Calculated properties

compound	system	method	remark	result
near-interface Ge dangling bond with three Ge back-bonds at GeO2/Ge(001)	1.5 Å into the Ge from interface 2, total charge 0, reaction: Ge• + H2O → Ge-OH + H	r2SCAN	one path at one site in one model; not checked against measurements	energy of the initial state with respect to the neutral dangling bond plus free H2O -0.20 eV
threefold-coordinated Si atom with one dangling bond and three C neighbours, near the interface between SiO2 and 4H-SiC(1-100)	0.2 Å into the 4H-SiC from interface 1, total charge 0, reaction: Si• + H2O → Si-OH + H	r2SCAN	one path at one site in one model; not checked against measurements	energy of the initial state with respect to the neutral dangling bond plus free H2O -0.38 eV; energy of the transition state with respect to the neutral dangling bond plus free H2O 0.69 eV